Compound & Symmetry & Functional & Minimum optical phonon frequency ω$_{min}$ at the Γ point (imaginary modes negative) [cm-1] & Direction-averaged optical dielectric constant & Orientationally averaged refractive index in the long-wavelength limit & Signed birefringence (n$_{ε}$ − n$_{ω}$) \\
\hline
ordered RbMg$_{0.5}$Cd$_{0.5}$F$_{3}$ & Fm-3m & r2SCAN & 87.66 & 2.217 & 1.489 & 0.000 \\